Calculated properties

[DFT (r2SCAN)] IO8S2Tl in C2/m: elastic stiffness constant C44 = 5.8 GPa, elastic stiffness constant C55 = 6.9 GPa, elastic stiffness constant C66 = 4.0 GPa, elastic stiffness constant C15 = 2.1 GPa, elastic stiffness constant C25 = -4.0 GPa, elastic stiffness constant C35 = -1.8 GPa